The reaction [C4H11N]* + MoCl5 → [C4H11N]·MoCl5 at a full inhibitor layer of butylamine (bound by BuNH2 → C4H11N*; 1.7 per nm²), less one molecule per cell, on amorphous Si3N4 with 4.3 NH2 and 4.3 NH per nm² (1.16 nm² cell) was studied in HSE06-D3(BJ)//r2SCAN+rVV10 (remark: not checked against measurements; its edge-sharing tetrahedra may be unusually reactive; its electronic state is in doubt; one patch of a glass that a learned potential made; the slab has a lower form), where its apparent barrier (transition state vs. separated reactants) equals 0.53 eV and its ΔE‡ (from the adsorbed state) equals 2.42 eV.

The reaction Hf(NMe2)4 → C8H23HfN4* + H* (by C-H scission; Hf(NMe2)4 = tetrakis(dimethylamido)hafnium) at a full inhibitor layer of ethanol (bound by EtOH → C2H5O* + ½ H2; 5.7 per nm²), less one molecule per cell, on bare (0001) face of ruthenium (in-plane cell area 1.57 nm²) was studied in rev-vdW-DF2//r2SCAN+rVV10 (remark: not checked against measurements; an unconfirmed saddle; the inhibitors move aside, over an unknown barrier), where its apparent barrier (transition state vs. separated reactants) equals 0.35 eV, its ΔE‡ (from the adsorbed state) equals 0.62 eV and its change in transition-state energy due to the inhibitor (inhibited − uninhibited, most favorable site on each) equals 3.18 eV.

The reaction Ru(acac)2(CO)2 → Ru(acac)2(CO)* + CO (Ru(acac)2(CO)2 = bis(acetylacetonato)dicarbonylruthenium) at a full inhibitor layer of (dimethylamino)trimethylsilane (bound by SiMe3(NMe2) + H* → SiC3H9* + C2H7N; 0.7 per nm²) on methylated amorphous SiO2 with 2.8 Si-CH3/nm² and 1.4 OH/nm² (model of SiOCH) (in-plane cell area 1.45 nm²) was studied in optB88-vdW//r2SCAN+rVV10 (remark: not checked against measurements; one patch of a glass that a learned potential made; the slab may have a lower form), where its apparent barrier (transition state vs. separated reactants) equals 0.83 eV, its ΔE‡ (from the adsorbed state) equals 2.14 eV, its change in transition-state energy due to the inhibitor (inhibited − uninhibited, most favorable site on each) equals 0.43 eV, its ΔE_rxn (separated reactants → adsorbed products) equals 0.69 eV and its energy of the separated products relative to the separated reactants equals 1.00 eV.

The reaction MoO2Cl2 → MoO2Cl* + Cl* at a full inhibitor layer of pyridine (bound by pyridine → C5H4N* + ½ H2; 4.5 per nm²) on clean (100) surface of TiN (in-plane cell area 1.78 nm²) was studied in r2SCAN+rVV10 (remark: not checked against measurements; from a constrained structure, not a true saddle; the top may be a constrained point on the way into the layer), where its apparent barrier (transition state vs. separated reactants) equals -0.69 eV and its change in transition-state energy due to the inhibitor (inhibited − uninhibited, most favorable site on each) equals 3.26 eV.

Within optB88-vdW//r2SCAN+rVV10, the reaction O-H* + HfCp(NMe2)3 → O-Hf(C5H5)(NMe2)2* + HNMe2 (HfCp(NMe2)3 = (cyclopentadienyl)tris(dimethylamido)hafnium) at a full inhibitor layer of butyl(dimethylamino)dimethylsilane (bound by SiMe2(nBu)(NMe2) + H* → SiC6H15* + C2H7N; 2.5 per nm²), less one molecule per cell, on amorphous HfO2 with 6.7 OH per 100 Å² of surface (in-plane cell area 1.19 nm²) (remark: not checked against measurements; one patch of a glass that a learned potential made) is found to have an apparent barrier (transition state vs. separated reactants) of -0.17 eV, a ΔE‡ (from the adsorbed state) of 1.06 eV, a change in transition-state energy due to the inhibitor (inhibited − uninhibited, most favorable site on each) of 1.56 eV, a ΔE_rxn (separated reactants → adsorbed products) of -0.97 eV and an energy of the separated products relative to the separated reactants of -1.04 eV.

Within HSE06-D3(BJ)//r2SCAN+rVV10, the reaction O-[C3H9Si]* + AlMe3 → O-AlMe2* + [C3H9Si]Me (AlMe3 = trimethylaluminium) at a full inhibitor layer of (dimethylamino)trimethylsilane (bound by SiMe3(NMe2) + H* → SiC3H9* + C2H7N; 2.7 per nm²) on amorphous Al2O3 with 7.2 OH per 100 Å² of surface (in-plane cell area 1.11 nm²) (remark: not checked against measurements; one patch of a glass that a learned potential made; the slab has a lower form) is found to have an apparent barrier (transition state vs. separated reactants) of 0.54 eV, a ΔE‡ (from the adsorbed state) of 1.40 eV, a ΔE_rxn (separated reactants → adsorbed products) of -0.61 eV and an energy of the separated products relative to the separated reactants of 0.07 eV.

Within r2SCAN+rVV10, the reaction Hf(OtBu)4 → C16H35HfO4* + H* (by C-H scission; Hf(OtBu)4 = tetrakis(tert-butoxo)hafnium) at a full inhibitor layer of butylphosphonic acid (bound by BuPO3H2 → PC4H10O3* + ½ H2; 5.4 per nm²) on bare (110) face of tungsten (in-plane cell area 1.48 nm²) (remark: not checked against measurements; a surface atom is drawn up, over an unknown barrier; from a constrained structure, not a true saddle) is found to have an apparent barrier (transition state vs. separated reactants) of 7.28 eV, a ΔE‡ (from the adsorbed state) of 8.16 eV and a change in transition-state energy due to the inhibitor (inhibited − uninhibited, most favorable site on each) of 10.19 eV.

The reaction Hf(NMe2)4 → Hf(NMe2)3* + NMe2* (Hf(NMe2)4 = tetrakis(dimethylamido)hafnium) at a full inhibitor layer of 3-hexyne (bound by hexyne → C6H9* + ½ H2; 3.3 per nm²) on bare (110) face of molybdenum (in-plane cell area 1.54 nm²) was studied in optB88-vdW//r2SCAN+rVV10 (remark: not checked against measurements; a structure isn't fully relaxed; from a constrained structure, not a true saddle), where its apparent barrier (transition state vs. separated reactants) equals 2.56 eV, its ΔE‡ (from the adsorbed state) equals 3.48 eV and its change in transition-state energy due to the inhibitor (inhibited − uninhibited, most favorable site on each) equals 5.32 eV.